First-principles data

At the DFT-r2SCAN level, an In atom (neighbours O at 2.06, 2.19, 2.27, 2.38 and 2.54 Å; H at 1.75 Å; nearest metal Zn at 3.09 Å; 1.75 Å from the defect) at interstitial H (charge -1; as H on metal; nearest metals In at 1.8 Å, Zn at 2.0 Å, Zn at 2.5 Å, Ga at 3.2 Å and Zn at 3.2 Å) in a-InGaZnO4 cooled at a rate of 270 × 10¹² K/s (remark: such values missed their lab check, which had only other elements; a learned potential made the glass; usually not the lowest form at this charge; includes a lasting rearrangement of the glass) shows a ¹¹⁵In C_Q of -482 MHz and an electric-field-gradient (EFG) asymmetry η of 0.20.